At the Stillinger-Weber (force field) level, trigonal Cd4Zn2SSe5 in P3m1 shows an elastic constant C44 of 26.64 GPa, a Poisson's ratio (Hill average) of 0.273, a longitudinal speed of sound in a polycrystal of 4.305 km/s, a transverse speed of sound in a polycrystal of 2.406 km/s and an elastic Debye temperature of 271.1 K.
According to PET-OMAD-S+D3(BJ) (machine-learned potential), rhombohedral Ga2PBr in R3m has an elastic constant C44 of 8.11 GPa and a Poisson's ratio (Hill average) of 0.270.
At the SevenNet-0 (machine-learned potential) level, rhombohedral InAlS3 in R-3 shows an elastic constant C44 of 9.99 GPa, a Poisson's ratio (Hill average) of 0.393, a longitudinal speed of sound in a polycrystal of 4.878 km/s, a transverse speed of sound in a polycrystal of 2.048 km/s and an elastic Debye temperature of 253.7 K.
At the SevenNet-0 (machine-learned potential) level, tetragonal CuZnO2 in P-4m2 shows an elastic constant C44 of 41.11 GPa, a Poisson's ratio (Hill average) of 0.421, a longitudinal speed of sound in a polycrystal of 5.477 km/s, a transverse speed of sound in a polycrystal of 2.019 km/s and an elastic Debye temperature of 297.2 K.
According to MACE-MPA-0 (machine-learned potential), tetragonal TiNbRu2 in P4/mmm has an elastic constant C44 of 57.52 GPa, a Poisson's ratio (Hill average) of 0.352, a longitudinal speed of sound in a polycrystal of 5.840 km/s, a transverse speed of sound in a polycrystal of 2.789 km/s and an elastic Debye temperature of 376.4 K.
At the PET-OMat-S (machine-learned potential) level, tetragonal GaBP2 in P-4m2 shows an elastic constant C44 of 92.36 GPa, a Poisson's ratio (Hill average) of 0.221, a Vickers hardness (empirical estimate) of 11.43 GPa, a longitudinal speed of sound in a polycrystal of 7.538 km/s, a transverse speed of sound in a polycrystal of 4.514 km/s and an elastic Debye temperature of 591.1 K.
At the PET-OMat-S (machine-learned potential) level, tetragonal MnFe2Ni2 in P4/mmm shows an elastic constant C44 of 125.7 GPa.
At the MACE-MPA-0 (machine-learned potential) level, tetragonal RuCoIr2Si8 in P4mm shows an elastic constant C44 of 49.67 GPa.
At the PET-OMat-S (machine-learned potential) level, trigonal Sn3Ge2Si in P3m1 shows an elastic constant C44 of 23.10 GPa, a Poisson's ratio (Hill average) of 0.263, a Vickers hardness (empirical estimate) of 3.836 GPa, a longitudinal speed of sound in a polycrystal of 3.990 km/s, a transverse speed of sound in a polycrystal of 2.262 km/s and an elastic Debye temperature of 242.3 K.
At the PET-MAD-S 1.6 (machine-learned potential) level, tetragonal PbGeSi14 in P-42m shows an elastic constant C44 of 60.26 GPa.
According to PET-OMAD-S (machine-learned potential), tetragonal Hg2InVAs4 in I-4 has an elastic constant C44 of 13.51 GPa.
According to PET-OMat-S (machine-learned potential), SmLa in R-3m has an elastic constant C44 of 12.11 GPa, a Poisson's ratio (Hill average) of 0.286, a longitudinal speed of sound in a polycrystal of 2.576 km/s, a transverse speed of sound in a polycrystal of 1.411 km/s and an elastic Debye temperature of 142.6 K.
At the PET-OMat-S (machine-learned potential) level, trigonal In2AlSb3 in P3m1 shows an elastic constant C44 of 16.88 GPa, a Poisson's ratio (Hill average) of 0.290, a Vickers hardness (empirical estimate) of 2.877 GPa, a longitudinal speed of sound in a polycrystal of 3.584 km/s, a transverse speed of sound in a polycrystal of 1.950 km/s and an elastic Debye temperature of 199.2 K.
According to PET-MAD-S 1.6 (machine-learned potential), tetragonal Li2TiWO6 in P4/m has an elastic constant C44 of 67.75 GPa.
At the GFN1-xTB (tight binding) level, rhombohedral Bi2Se3 shows an elastic constant C44 of 16.02 GPa and a Poisson's ratio (Hill average) of 0.331.
At the r2SCAN level, CoGaAl in F-43m shows an elastic constant C44 of 51.41 GPa, a Poisson's ratio (Hill average) of 0.330, a longitudinal speed of sound in a polycrystal of 5.819 km/s, a transverse speed of sound in a polycrystal of 2.932 km/s and an elastic Debye temperature of 398.9 K.
According to PET-MAD-S 1.6 (machine-learned potential), Sc3AlN4 in I4/mmm has an elastic constant C44 of 185.4 GPa, a Poisson's ratio (Hill average) of 0.181, a longitudinal speed of sound in a polycrystal of 10.13 km/s, a transverse speed of sound in a polycrystal of 6.318 km/s and an elastic Debye temperature of 942.8 K.
At the MEAM (force field) level, tetragonal MnCo4Ni3 in P-4m2 shows an elastic constant C44 of 94.16 GPa.
According to SevenNet-l3i5 (machine-learned potential), Mg4SnSiO8 in P3m1 has an elastic constant C44 of 35.53 GPa, a Poisson's ratio (Hill average) of 0.360, a longitudinal speed of sound in a polycrystal of 6.139 km/s, a transverse speed of sound in a polycrystal of 2.870 km/s and an elastic Debye temperature of 424.2 K.
At the PET-OMat-S (machine-learned potential) level, calcite-type AlBO3 in R-3c shows an elastic constant C44 of 93.10 GPa, a Poisson's ratio (Hill average) of 0.240, a longitudinal speed of sound in a polycrystal of 10.24 km/s, a transverse speed of sound in a polycrystal of 5.993 km/s and an elastic Debye temperature of 983.5 K.
According to MACE-MPA-0 (machine-learned potential), rhombohedral ScBi2AlO6 in R3 has an elastic constant C44 of 32.66 GPa, a Poisson's ratio (Hill average) of 0.232, a longitudinal speed of sound in a polycrystal of 3.485 km/s, a transverse speed of sound in a polycrystal of 2.059 km/s and an elastic Debye temperature of 276.3 K.
According to PET-OMat-S (machine-learned potential), tetragonal Ba2Pd4PAs3 in P4mm has an elastic constant C44 of 21.73 GPa.
At the MACE-MPA-0 (machine-learned potential) level, In3Ga2Sb5 in R3m shows an elastic constant C44 of 17.27 GPa, a Poisson's ratio (Hill average) of 0.302, a Vickers hardness (empirical estimate) of 3.018 GPa, a longitudinal speed of sound in a polycrystal of 3.614 km/s, a transverse speed of sound in a polycrystal of 1.924 km/s and an elastic Debye temperature of 198.3 K.
At the Stillinger-Weber (force field) level, trigonal HgZn5Se2Te4 in P3m1 shows an elastic constant C44 of 22.20 GPa, a Poisson's ratio (Hill average) of 0.325, a longitudinal speed of sound in a polycrystal of 3.863 km/s, a transverse speed of sound in a polycrystal of 1.967 km/s and an elastic Debye temperature of 217.9 K.
At the GFN1-xTB (tight binding) level, trigonal Al3P2As in P-3m1 shows an elastic constant C44 of 53.34 GPa, a Poisson's ratio (Hill average) of 0.303, a longitudinal speed of sound in a polycrystal of 6.291 km/s, a transverse speed of sound in a polycrystal of 3.343 km/s and an elastic Debye temperature of 432.6 K.
At the r2SCAN level, trigonal Ga3PAsSb in P3m1 shows an elastic constant C44 of 38.60 GPa, a Poisson's ratio (Hill average) of 0.238, a Vickers hardness (empirical estimate) of 6.414 GPa, a longitudinal speed of sound in a polycrystal of 4.940 km/s, a transverse speed of sound in a polycrystal of 2.895 km/s and an elastic Debye temperature of 331.9 K.
At the PET-OMat-S (machine-learned potential) level, rhombohedral Hf2ZrV2O10 in R3m shows an elastic constant C44 of 178.0 GPa, a Poisson's ratio (Hill average) of 0.293, a longitudinal speed of sound in a polycrystal of 7.273 km/s, a transverse speed of sound in a polycrystal of 3.935 km/s and an elastic Debye temperature of 600.5 K.
According to PET-OMat-S+D3(BJ) (machine-learned potential), hexagonal InTe in P63/mmc has an elastic constant C44 of 9.38 GPa and a Poisson's ratio (Hill average) of 0.279.
At the PBEsol level, CeIrAs in P63/mmc shows an elastic constant C44 of 38.42 GPa and a Poisson's ratio (Hill average) of 0.419.
According to PET-OMAD-S (machine-learned potential), tetragonal K2Ca2AsSb in P4mm has an elastic constant C44 of 6.70 GPa, a Poisson's ratio (Hill average) of 0.286, a longitudinal speed of sound in a polycrystal of 3.458 km/s, a transverse speed of sound in a polycrystal of 1.893 km/s and an elastic Debye temperature of 191.8 K.
According to PET-OMat-S+D3(BJ) (machine-learned potential), trigonal In3GaSe4 in P3m1 has an elastic constant C44 of 7.64 GPa.
At the PET-OMat-S (machine-learned potential) level, trigonal ZrRu2N3 in P-3m1 shows an elastic constant C44 of 155.3 GPa, a Poisson's ratio (Hill average) of 0.290, a longitudinal speed of sound in a polycrystal of 7.321 km/s, a transverse speed of sound in a polycrystal of 3.978 km/s and an elastic Debye temperature of 605.2 K.